{"formula": "tetragonal Ga1 Ta1 Zn2", "sg": "P4/mmm", "xc": "r2SCAN meta-GGA", "stiffness matrix element C11 [GPa]": 265, "stiffness matrix element C12 [GPa]": 98.3, "stiffness matrix element C13 [GPa]": 89.4, "stiffness matrix element C33 [GPa]": 252, "stiffness matrix element C44 [GPa]": 96.4, "stiffness matrix element C66 [GPa]": 92.1}
{"formula": "K2TeO3", "sg": "P-3", "xc": "r2SCAN meta-GGA", "stiffness matrix element C11 [GPa]": 55.8, "stiffness matrix element C12 [GPa]": 23.9, "stiffness matrix element C13 [GPa]": 12.1, "stiffness matrix element C33 [GPa]": 43.3, "stiffness matrix element C44 [GPa]": 12.7, "stiffness matrix element C14 [GPa]": -1.5}
{"formula": "rhombohedral Co1 Cr1 N2", "sg": "R3m", "xc": "r2SCAN meta-GGA", "stiffness matrix element C11 [GPa]": 297, "stiffness matrix element C12 [GPa]": 165, "stiffness matrix element C13 [GPa]": 123, "stiffness matrix element C33 [GPa]": 288, "stiffness matrix element C44 [GPa]": 36.3, "stiffness matrix element C14 [GPa]": -24.1}
{"formula": "tetragonal Mn6 N2 Ni1 Pd1", "sg": "P4/mmm", "xc": "r2SCAN meta-GGA", "stiffness matrix element C11 [GPa]": 264, "stiffness matrix element C12 [GPa]": 62.3, "stiffness matrix element C13 [GPa]": 77.6, "stiffness matrix element C33 [GPa]": 266, "stiffness matrix element C44 [GPa]": 77.8, "stiffness matrix element C66 [GPa]": 59.7}
{"formula": "tetragonal Al1 Bi1 Ga1 Se4", "sg": "P4/nnc", "xc": "r²SCAN+rVV10", "stiffness matrix element C11 [GPa]": 52.5, "stiffness matrix element C12 [GPa]": 3.1, "stiffness matrix element C13 [GPa]": 11.5, "stiffness matrix element C33 [GPa]": 87.2, "stiffness matrix element C44 [GPa]": 19.1, "stiffness matrix element C66 [GPa]": 14.5}
{"formula": "tetragonal Au1 Ru1 Ta2", "sg": "I4/mmm", "xc": "r2SCAN meta-GGA", "stiffness matrix element C11 [GPa]": 281, "stiffness matrix element C12 [GPa]": 268, "stiffness matrix element C13 [GPa]": 173, "stiffness matrix element C33 [GPa]": 410, "stiffness matrix element C44 [GPa]": 129, "stiffness matrix element C66 [GPa]": 143}
{"formula": "tetragonal Al2 In1 Ti3", "sg": "P4/mmm", "xc": "r2SCAN meta-GGA", "stiffness matrix element C11 [GPa]": 213, "stiffness matrix element C12 [GPa]": 61.1, "stiffness matrix element C13 [GPa]": 79.6, "stiffness matrix element C33 [GPa]": 179, "stiffness matrix element C44 [GPa]": 103, "stiffness matrix element C66 [GPa]": 49.5}
{"formula": "monoclinic Al3 Mo2 Ti4", "sg": "C2/m", "xc": "r2SCAN meta-GGA", "stiffness matrix element C11 [GPa]": 199, "stiffness matrix element C12 [GPa]": 122, "stiffness matrix element C13 [GPa]": 86.4, "stiffness matrix element C22 [GPa]": 201, "stiffness matrix element C23 [GPa]": 109, "stiffness matrix element C33 [GPa]": 232}
{"formula": "monoclinic Cu1 Ni1 O8 S2", "sg": "P21/c", "xc": "r²SCAN+U", "stiffness matrix element C44 [GPa]": 53.3, "stiffness matrix element C55 [GPa]": 52.0, "stiffness matrix element C66 [GPa]": 52.2, "stiffness matrix element C15 [GPa]": -20.8, "stiffness matrix element C25 [GPa]": -4.8, "stiffness matrix element C35 [GPa]": -22.6}
{"formula": "Eu2(C4O4)2(C2O4)·4H2O", "sg": "P21/c", "xc": "r²SCAN+rVV10", "stiffness matrix element C46 [GPa]": -3.9}
{"formula": "triclinic Al22 Gd1 O34", "sg": "P-1", "xc": "r2SCAN meta-GGA", "stiffness matrix element C11 [GPa]": 352, "stiffness matrix element C12 [GPa]": 132, "stiffness matrix element C13 [GPa]": 68.2, "stiffness matrix element C22 [GPa]": 365, "stiffness matrix element C23 [GPa]": 78.5, "stiffness matrix element C33 [GPa]": 263}
{"formula": "orthorhombic Ba1 Cu3 Zn2", "sg": "Cmcm", "xc": "r2SCAN meta-GGA", "stiffness matrix element C44 [GPa]": 40.0, "stiffness matrix element C55 [GPa]": 27.2, "stiffness matrix element C66 [GPa]": 17.5}
{"formula": "monoclinic As2 Ba1 O8 Pt1", "sg": "C2/m", "xc": "r2SCAN meta-GGA", "stiffness matrix element C46 [GPa]": -15.4}
{"formula": "triclinic C15H17N3O", "sg": "P-1", "xc": "r²SCAN+rVV10", "stiffness matrix element C45 [GPa]": 1.0, "stiffness matrix element C46 [GPa]": -0.5, "stiffness matrix element C56 [GPa]": -1.2}
{"formula": "monoclinic In1 O6 Ru1 Sr2", "sg": "P21/c", "xc": "r2SCAN meta-GGA", "stiffness matrix element C46 [GPa]": 1.6}
{"formula": "C11H8N2S", "sg": "P21", "xc": "r²SCAN+rVV10", "stiffness matrix element C11 [GPa]": 20.8, "stiffness matrix element C12 [GPa]": 8.3, "stiffness matrix element C13 [GPa]": 7.9, "stiffness matrix element C22 [GPa]": 16.0, "stiffness matrix element C23 [GPa]": 7.6, "stiffness matrix element C33 [GPa]": 17.1}